Calculations on HfNb3O6 (R-3) with r2SCAN meta-GGA yield a stiffness coefficient c11 of 245 GPa, a stiffness coefficient c12 of 114 GPa, a stiffness coefficient c13 of 104 GPa, a stiffness coefficient c33 of 234 GPa, a stiffness coefficient c44 of 87.4 GPa and a stiffness coefficient c14 of 23.9 GPa.